First-principles data

| Compound | Symmetry | Case | Method | Remark | Result |
|---|---|---|---|---|---|
| V4Fe3Co | P4/mmm, #123 | neutral antisite vanadium on the Co sublattice, 32-atom simulation cell, with respect to the elemental phases | DFT-r2SCAN | doubtful | E_f -0.1 eV |
| NiAgCu2 | R3m, #160 | (11-20)-oriented surface, thickness t = 7.9 Å | DFT (LDA) | - | DOS within ~0.2 eV of EF 0.657 states/eV per atom; DOS spin polarization near EF -28.79 %; largest atomic spin magnetic moment 0.405 Bohr magnetons |
| Ge7S2SeTe4 | Cm, #8 | - | DFT-PBEsol | doubtful: the cells may differ in a second way, such as a distortion that only some of them made, so their differences needn't come from the stated change | lattice constant a 7.190 angstrom; lattice parameter b 4.034 angstrom; cell parameter along the c axis 22.97 angstrom |
| HfZrAsP | R3m | neutral P interstitial, 28-atom cell | MS0 | - | DOS within ~0.4 eV of EF 0.340 states/eV per atom |
| Ni3CuAl2 | P4/mmm | - | DFT-r2SCAN | - | lattice constant a 2.892 angstrom; cell parameter along the c axis 8.195 angstrom; crystallographic density Dx 7.112 g/cc; average distance from each atom to its closest neighbor 2.446 angstrom; shortest interatomic contact 2.433 angstrom |
| Sn3PtS7Te | R3m | Cr substituting for Pt, 1 in 4 | DFT-HSE06 | - | calculated largest energy gap near the Fermi level 0.717 eV; calculated E_gap (HOMO-LUMO) 0.000 eV; total spin moment ms of the cell 2 Bohr magnetons; largest atomic spin magnetic moment 2.980 Bohr magnetons |
| CsRb2MgBr5 | Immm | - | DFT-HSE06 | - | calculated largest energy gap near the Fermi level 4.934 eV; calculated E_gap (HOMO-LUMO) 4.934 eV |
| Cd2ZnS2Se | R3, #146 | P replacing Se (next to 4 Cd), 1 out of 4 | DFT-HSE06 | - | calculated largest energy gap near the Fermi level 1.614 eV; calculated E_gap (HOMO-LUMO) 0.000 eV |
| Ni5SnAs2 | - | (001) film, about 11 Å thick (on the ordered crystal's own axes), with Sb for the outermost As | DFT-PBEsol | - | calculated VBM–CBM gap 0.0 eV |
| Zr4AuC2As | P-6m2, #187 | - | r2SCAN+SOC | - | DOS within ~0.4 eV of EF 0.467 states/eV per atom |
| VMo3N4 | P-6m2 | - | DFT-r2SCAN | - | DOS within ~0.4 eV of EF 0.353 states/eV per atom |
| LaAuCuGa2 | P4/nmm, #129 | (110)-oriented surface, thickness t = 8.7 Å | SevenNet-l3i5 (machine-learned potential) | - | γ_surf 0.8 J/m^2 |
| Bi3SbTe6 | P21/m | (010) surface, 8.6 Å film | HISS | - | calculated direct gap Eg,dir 1.488 eV |
| BaCaIrZn6 | P3m1 | - | PET-OMat-S (machine-learned potential) | - | cell volume per atom 21 Å³/atom |
| Ca2Ta2O7 | C2/m, #12 | (110)-oriented surface, thickness t = 5.4 Å | DFT-HSE06 | - | conduction band minimum below the vacuum level 2.4 eV |
| Sr4Pd6Cu2SnSb7 | Imm2, #44 | dopants on mutually distant sites | DFT-PBEsol | - | DOS within ~0.4 eV of EF 0.404 states/eV per atom |